DFT results

crystal  symmetry  method  remark  energy of mixing from AgTaO3 and AgNbO3 in the Pm-3m structure [meV/atom]
Ag4Ta3NbO12  Im-3m  DFT-r2SCAN  doubtful: the cell and its end members may not have kept one structure  0.248